Computed values

Compound; System; Theory; Remark; Binding energy (positive if bound) relative to interstitial F 0.1 Å into the amorphous Al2O3 (Fermi level at the CBM of monolayer WSe2) [eV]
Se vacancy with one F atom added, near the a-Al2O3/ML-WSe2 interface; at a depth of 1.6 Å in single-layer WSe2 from interface 1; HSE06+D3(BJ); "one site in one model; not checked against measurements"; 0.67